DFT results

AlTeBr (space group Pbca) / G0W0 with spin-orbit coupling / calculated bandgap: 4.54 eV
Mg4Cd3ZnTe8 (space group P-4) / DD-r2SCANH with spin-orbit coupling / calculated bandgap: 2.78 eV
Cs4AgPO4 (space group P21/c) / r2SCAN meta-GGA / calculated bandgap: 1.50 eV
vanadium nitride (VN) (space group P63/mmc) / r2SCAN meta-GGA / calculated bandgap: 0.00 eV; vs observed: VN (NaCl type, Fm-3m): band gap 0 eV (a metal, no gap)
LuB3O6 (space group R3c) / HSE06 hybrid DFT / calculated bandgap: 6.81 eV
BaCo(SO4)2 (space group R-3) / r2SCAN+U / calculated bandgap: 3.75 eV
Bi2MoO6 (space group Pca21) / HSE06 hybrid DFT / calculated bandgap: 3.21 eV; vs observed: optical gap 2.72 eV (direct transition assumed, diffuse reflectance Tauc plot)
olivine-type NaSmGeO4 / HSE06 hybrid DFT (remark: 4f levels left out) / calculated bandgap: 5.38 eV
Ba3GaAl5Si2O16 (space group P1) / r2SCAN meta-GGA / calculated bandgap: 4.73 eV
GeV2O6 (space group P-1) / r2SCAN+U / calculated bandgap: 0.45 eV
Li5CaLaTe2 (space group P4/nmm) / r2SCAN meta-GGA / calculated bandgap: 0.00 eV
PtSiS (space group P213) / G0W0 with spin-orbit coupling / calculated bandgap: 1.94 eV
LaIrO3 (space group Pnma) / r2SCAN meta-GGA / calculated bandgap: 1.10 eV
Be2AlAsSe2 (space group Cmc21) / HSE06 hybrid DFT / calculated bandgap: 3.15 eV
Ho6ReO12 (space group P21/c) / HSE06 hybrid DFT (remark: 4f levels left out) / calculated bandgap: 2.20 eV
InGa2AlSb4 (space group I-42m) / HSE06 hybrid DFT / calculated bandgap: 0.89 eV
Mo2ZnGa7 (space group R-3m) / r2SCAN meta-GGA / calculated bandgap: 0.00 eV
KGaTe2 (space group I4/mcm) / HSE06 hybrid DFT / calculated bandgap: 1.36 eV
Mg2HgTe3 (space group I-4m2) / r2SCAN meta-GGA / calculated bandgap: 1.46 eV
AlTaO4 (space group I41md) / HSE06 hybrid DFT / calculated bandgap: 4.35 eV
Ti4Sb2O (space group I4/mmm) / r2SCAN meta-GGA / calculated bandgap: 0.00 eV
elpasolite-type Cs2AgInF6 / HSE06 hybrid DFT / calculated bandgap: 4.14 eV
TlBa2BiTi4O12 (space group Amm2) / r2SCAN meta-GGA / calculated bandgap: 2.00 eV
Ra16Lu8Ta7NbO48 (space group Fm-3m) / PBE0 / calculated bandgap: 5.71 eV